Computed values

Formula; Space group; System; Method; Result; expt.
ScRu2; P63/mmc; +2.25% biaxial strain in the (10-10) plane, other dimensions held; PET-OMat-S (machine-learned potential); "E(ε) − E(0) 19.20 meV atom⁻¹; mean in-plane normal stress in the tension-positive convention 7.860 GPa"; -
BGaP₂; P3m1; -2% uniaxial strain along [0001]; SCAN; average volume per atom 15.7 Å^3/atom; -
CoMnNi₃Pt₃; P-4m2; -; LDA; "near-Fermi-level density of states (DOS, window half-width ≈ 0.2 eV) 1.426 states/eV per atom; largest atomic spin magnetic moment 2.818 Bohr magnetons; spin polarization P close to the Fermi level 40.50 %"; -
nickel diarsenide; C2/c; -; PBEsol; "lattice constant a 6.598 angstrom; b lattice parameter 5.924 angstrom; unit cell dimension c 5.935 angstrom; calculated density 6.766 g cm⁻³; average distance from each atom to its closest neighbor 2.284 angstrom; β angle of the conventional unit cell 118.1 °"; NiAs2 (rammelsbergite, Pnnm): density = 7.091 g/cm³ (calculated from cell, X-ray)
Mn₂SeTe; P-6m2; -0.8% biaxial strain in the (0001) plane; PBE; "largest atomic spin magnetic moment 3.868 Bohr magnetons; E(ε) − E(0) 1.058 meV atom⁻¹; mean in-plane normal stress in the tension-positive convention -0.695 GPa"; -
rock-salt aluminum nitride; -; -; PET-MAD-S 1.6 (machine-learned potential); B0 230 GPa; bulk modulus = 221 GPa (rocksalt)
AsGaInP; P3m1; -; r2SCAN; calculated band-gap energy 0.16 eV; -
CdS₂Zn; P3m1; -; PBE; calculated band-gap energy 1.30 eV; -
ZnSnS2; P4mm; -; rev-vdW-DF2; "lattice constant a 4.811 angstrom; unit cell dimension c 3.880 angstrom; calculated density 4.590 g cm⁻³; average distance from each atom to its closest neighbor 2.504 angstrom"; -
BiAlO3; R3c; at 5 GPa; PBEsol; "G_Hill 93.07 GPa; modulus of elasticity (Hill average) 235.4 GPa; C11 341.6 GPa; C12 141.8 GPa; C13 74.10 GPa"; -
AgF2; -; sheet; LDA; near-Fermi-level density of states (DOS, window half-width ≈ 0.4 eV) 0.681 states/eV per atom; -
Li4In2GaAs; R-3m; -; PBEsol; ΔHf -0.33 eV atom⁻¹; -
BiHf₂LiO₆; P4/mmm; -; SevenNet-0 (machine-learned potential); ΔHf -2.59 eV atom⁻¹; -
Ga2AlP3; Cm; -; PBEsol; average volume per atom 20.2 Å^3/atom; -
GeSiW; Cmcm; -0.8% uniaxial strain along [100]; PBE; near-Fermi-level density of states (DOS, window half-width ≈ 0.2 eV) 0.147 states/eV per atom; -
CrN₃Ti₂; Immm; +1.6% biaxial strain in the (001) plane, other dimensions held; PBEsol; net spin moment 0.32 Bohr magnetons per atom; -
GeSi₅; C2/m; -1.5% uniaxial strain along [001]; GFN1-xTB (tight binding); calculated band-gap energy 0.17 eV; -
Sb₂SeTe₂; -; free-standing 2D crystal; HSEsol; calculated smallest valence-to-conduction band gap at the same k-point 1.229 eV; -
Ba₂CoO₆Ta; P4/mmm; -; LDA; ΔHf -3.05 eV atom⁻¹; -
AlN₂Sc; Cm; -1.5% biaxial strain in the (010) plane; PBE; "hole effective mass (harmonic mean over directions) 2.912 m_0; E(ε) − E(0) 4.418 meV atom⁻¹; mean in-plane normal stress in the tension-positive convention -3.595 GPa"; -
HgMg₂SeTe₂; Imm2; -; HSE06@PBE; calculated smallest valence-to-conduction band gap at the same k-point 1.774 eV; -
SrCaRu2O6; I-42m; +1% uniaxial strain along [100]; SevenNet-0 (machine-learned potential); average volume per atom 12.2 Å^3/atom; -
AlLiSi; P4/nmm; -; r2SCAN; "near-Fermi-level density of states (DOS, window half-width ≈ 0.2 eV) 0.091 states/eV per atom; G_Hill 25.33 GPa; modulus of elasticity (Hill average) 64.72 GPa; C11 101.2 GPa; C12 44.22 GPa; C13 16.07 GPa"; -
InBP2; P-4m2; -; PBEsol; "C33 201.2 GPa; C44 69.95 GPa; VRH Poisson's ratio 0.267; empirical Vickers hardness estimate 8.412 GPa; polycrystalline longitudinal sound velocity 6.275 km/s; shear sound speed (polycrystalline) 3.541 km/s"; -